Computed values

formula & space group & case & method & remark & result \\
\hline
fcc Ta & - & - & HSE06 & - & average DOS within approximately ±0.2 eV of the Fermi level 0.858 states/eV per atom; mean magnitude of the group velocity on the Fermi surface 7.183 10⁵ m/s \\
SiGe7N16 & R-3 & - & HSE06 & - & theoretical band gap E$_g$ 4.10 eV \\
tetragonal AuCuSn & I4/mmm & +2% biaxial strain in the (001) plane & HSE06 & - & average DOS within approximately ±0.2 eV of the Fermi level 0.259 states/eV per atom; half-trace of the in-plane stress tensor (compression negative) 2.832 GPa \\
trigonal Cd$_2$Pb$_2$Se$_3$Te & P3m1 & - & HSE06 & - & theoretical minimum direct energy gap 1.450 eV; 50th-percentile optical transition energy 4.732 eV \\
trigonal Pb$_4$Se$_7$TeZn$_4$ & P3m1 & - & PET-OMat-S (machine-learned potential) & - & volume per atom 31.4 Å3/atom \\
orthorhombic Au$_2$BaSe$_4$Si & I222 & - & MS0 & - & ΔH$_f$ -0.79 eV atom⁻¹ \\
monoclinic AgGaO$_8$Se$_2$ & C2/m & +2.4% uniaxial strain along [001] & PBEsol & - & E$_{strain}$ 0.451 meV/atom; tension-positive uniaxial stress 0.752 GPa \\
trigonal AlCoCuIr & P3m1 & - & LDA & - & volume per atom 12.2 Å3/atom \\
orthorhombic Ge$_3$In$_2$Mg$_3$ & Immm & - & PBEsol & - & average DOS within approximately ±0.2 eV of the Fermi level 0.425 states/eV per atom \\
rhombohedral CuO$_3$Sn & R$\bar{3}$ & - & r²SCAN+rVV10 & - & average DOS within approximately ±0.2 eV of the Fermi level 0.602 states/eV per atom; spin polarisation near the Fermi level -100 %; highest spin magnetic moment among all atomic sites 0.660 μ_B \\
orthorhombic Cu$_5$Mn & Cmmm & - & PET-OMat-S (machine-learned potential) & - & arithmetic mean of the Voigt and Reuss shear moduli 48.45 GPa; Hill-averaged Young's modulus 129.3 GPa; Voigt-Reuss-Hill Poisson ratio ν$_{VRH}$ 0.335; polycrystalline longitudinal sound velocity 4.801 km s⁻¹; transverse sound velocity v$_t$ of the polycrystalline aggregate 2.394 km s⁻¹; Debye temperature Θ$_D$ from the average sound velocity 347.4 K \\
trigonal NiPd$_2$Si$_2$ & P3m1 & - & PET-OMat-S (machine-learned potential) & without LO-TO splitting & highest optical phonon frequency at Γ 355 cm⁻¹ \\
CdHg3MgSe5 & Imm2 & at 4.5 GPa & r²SCAN & - & absorption edge at α = 10 μm⁻¹ 2.145 eV; optical reflectivity at a wavelength of 589 nm 26.18 %; 589 nm refractive index 3.023; absorption index k at 193 nm 1.638 \\
orthorhombic Ag$_2$BaCu$_2$EuGe$_4$ & C222 & +2% uniaxial strain along [001], other dimensions held & r²SCAN & doubtful & average DOS within approximately ±0.2 eV of the Fermi level 0.543 states/eV per atom \\
orthorhombic MgPSbSn & I2$_1$2$_1$2$_1$ & - & PET-OMat-S (machine-learned potential) & - & arithmetic mean of the Voigt and Reuss shear moduli 20.29 GPa; Hill-averaged Young's modulus 52.35 GPa; Voigt-Reuss-Hill Poisson ratio ν$_{VRH}$ 0.290; polycrystalline longitudinal sound velocity 4.106 km s⁻¹; transverse sound velocity v$_t$ of the polycrystalline aggregate 2.233 km s⁻¹; Debye temperature Θ$_D$ from the average sound velocity 238.2 K \\
cubic O$_6$Sr$_2$TaZr & Fm$\bar{3}$m & -1.5% uniaxial strain along [110], other dimensions held & LDA & - & average DOS within approximately ±0.2 eV of the Fermi level 0.186 states/eV per atom \\
orthorhombic Br$_4$C & Cmc2$_1$ & - & r²SCAN+D3(BJ) & - & theoretical minimum direct energy gap 3.095 eV \\
tetragonal Al$_4$As$_2$GaSb$_3$ & I$\bar{4}$m2 & -1.5% biaxial strain in the (001) plane, other dimensions held & r²SCAN+D4 & - & reciprocal of the direction-averaged inverse hole effective mass 0.211 m_e; E$_{strain}$ 5.545 meV/atom; half-trace of the in-plane stress tensor (compression negative) -2.292 GPa \\
CaAu4Bi4 & I4/m & - & HSEsol & - & volume per atom 26.0 Å3/atom \\
orthorhombic TaTi & Pmmn & - & EAM (force field) & - & incompressibility 142 GPa \\
tetragonal BiInO$_8$Sb$_2$ & I$\bar{4}$ & - & GAM & - & reciprocal of the direction-averaged inverse hole effective mass 1.783 m_e \\
rhombohedral CoGd$_6$Pt$_7$ & R$\bar{3}$ & - & PBE+U & - & volume per atom 21.2 Å3/atom \\
α-Bi$_2$O$_5$Se & - & - & LDA & - & theoretical minimum direct energy gap 2.910 eV \\
orthorhombic CdPb$_2$S$_4$Sn & Pmm2 & - & HSE06 & - & theoretical minimum direct energy gap 0.163 eV \\